When the gas-phase reaction Si(NMe2)3(OiPr) → Si(NMe2)3(OH) + propene is calculated with transition-state theory on r²SCAN-D4//PBE0-D3(BJ) (remark: not checked against measurements), the log10(k∞/s⁻¹) at 200 °C is -12.6, the log10(k∞/s⁻¹) at 300 °C is -8.0 and the log10(k∞/s⁻¹) at 400 °C is -4.8.